{"compound": "CoNi2Si6", "space_group": "Cmmm", "method": "DFT (LDA)", "E − E(I4/mmm ordering) [meV/atom]": -2.443}
{"compound": "ordered Ta0.75Nb0.25C", "space_group": "Cmmm", "method": "revPBE", "remark": "doubtful: it includes the strain energy of another functional's geometry", "E − E(I4/mmm ordering) [meV/atom]": -1.403}
{"compound": "YSc2InN4", "space_group": "I-4m2", "method": "PW91", "remark": "doubtful: it includes the strain energy of another functional's geometry", "E − E(I4/mmm ordering) [meV/atom]": -24.98}
{"compound": "ordered Sc0.75Al0.25N", "space_group": "Cmmm", "method": "MACE-MPA-0 (machine-learned potential)", "E − E(I4/mmm ordering) [meV/atom]": -25.18}
{"compound": "PtPd2", "space_group": "Cmmm", "method": "SevenNet-l3i5 (machine-learned potential)", "E − E(I4/mmm ordering) [meV/atom]": -3.337}